Simulation summary

Formula & Symmetry & System & Functional & P Bader charge [e] & QTAIM atomic basin volume of P [Å3] \\
\hline
molybdenum mononitride & Pnma, orthorhombic & phosphorus interstitial, minimum-energy configuration, P_N plus kicked-out N, P coordination 6 Mo + 7 N, off-lattice host N & r2SCAN & -0.90 & 13.5 \\